bare amorphous InGaZnO4, surface O atom (bonded to 3 Zn, and to N of the adsorbate; 1.7 Å below the adsorbate-free surface's top heavy atom) beside reacted NF3 (split into NO (with O from the slab, on O), F (on In and Zn) and 2 × F (on Ga)), coverage 0.86 per nm²; r2SCAN+rVV10 (remark: one small patch, and a learned potential made the glass; other products may be lower); shortest O–Zn bond length 1.99 Å; distance from O to its farthest bonded Zn neighbor 2.16 Å; substrate–adsorbate bond distance d(O–N) 1.56 Å